## parallel bilayer of ZrSe2 on GaSe midway between AbbA BcA and AbbA CaB stacking, sites lettered from the bottom, anions in capitals, strained to a common lattice
rev-vdW-DF2 results
remark: not checked against measurements; sensitive to the choice of valence shells
energy relative to AbbA BcA stacking: 21.76 meV per unit cell
interlayer spacing between the facing atomic planes: 3.224 Å

## a parallel bilayer of ZrS2 on GaSe with its upper layer shifted 1/6 of the cell's long diagonal from AbbA AbC stacking, sites lettered from the bottom, anions in capitals, strained to a common lattice, AbbA BcA is at 1/3
r²SCAN+rVV10 results
remark: not checked against measurements
energy relative to AbbA BcA stacking: 43.26 meV per unit cell
interlayer spacing between the facing atomic planes: 3.475 Å
electrostatic potential step (vacuum above minus below): -115.6 mV